Simulation summary

According to r2SCAN+rVV10, Al2SbAs (P-4m2) has a net magnetic moment of 0.00 μB per atom. According to DFT (r2SCAN), ZnSiF6 (zinc hexafluorosilicate) (R-3) has a calculated band gap of 6.86 eV. At the DFT (r2SCAN) level, Pr2O2Se (praseodymium oxyselenide) (P-3m1) shows a shear modulus of 55 GPa and a Young's modulus of 141 GPa. According to r2SCAN+D4, Nb2AsS10 (P2_12_12) has a volume of 25.9 Å³ per atom. At the r2SCAN+rVV10 level, half-Heusler SnNiTh shows a bulk modulus of 109 GPa. At the DFT-PBEsol level, Hf2AsTe2 (R-3m) shows a density of 9.19 g/cm³, an energy above competing phases of -18 meV/atom and a states at Fermi level of 0.33 per eV per atom. At the perturbation theory (r2SCAN) level, ZrGeTe4 (Cmc2_1) (temperature: 600, bands: hse06, carriers: electrons, doping: 19) shows an electronic permittivity, as AMSET was given it of 13.5. According to DFT (r2SCAN), Zn2HgTe3 (Cc) has a lattice thermal conductivity along a at 300 K by the Boltzmann equation in r2SCAN of 1.84 W/(m K), a lattice thermal conductivity along b at 300 K by the Boltzmann equation in r2SCAN of 1.62 W/(m K), a lattice thermal conductivity along c at 300 K by the Boltzmann equation in r2SCAN of 1.86 W/(m K), a free path beyond which half of the heat is carried at 300 K by the Boltzmann equation in r2SCAN of 116.3 nm, a mean lattice thermal conductivity with one isotope of each element at 300 K by the Boltzmann equation in r2SCAN of 1.80 W/(m K) and a share of the heat-carrying phonons' scattering that is by four-phonon collisions at 300 K by the Boltzmann equation in r2SCAN of 21.7 %. At the DFT (r2SCAN) level, Sn5GaMn6Zr (P-6m2) shows a chroma C* of 3, a lightness L* of 78.6, a redness a* of 1, a yellowness b* of 3, a least plasma energy over polarisations of 1.14 eV and a ratio of the second-greatest to the greatest of the three principal plasma energies of 0.55. At the r2SCANh level, BeCu2GeTe4 (I-4) shows a calculated band gap of 0.70 eV. At the DFT (r2SCAN) level, V2TiO7 (Pa-3) shows a shear modulus of 39 GPa and a Young's modulus of 97 GPa. According to AMSET without the carriers' screening of phonons (r2SCAN's bands fitted to HSE06's, with spin-orbit coupling), ZnMg3S4 (P-43m) has a mobility of electrons at 600 K by AMSET of 45 cm²/(V s), a peak power factor with electrons at 600 K by AMSET of 2.8 μW/(cm K²), a Seebeck coefficient with 10¹⁹ electrons per cm³ at 600 K by AMSET of -211 μV/K, a peak figure of merit with electrons at 600 K for an assumed lattice of 0.15, a mobility of electrons at 600 K by AMSET along the second-best axis of 45 cm²/(V s) and a rate at which polar phonons scatter electrons in the pure crystal at 600 K of 134.6 per ps.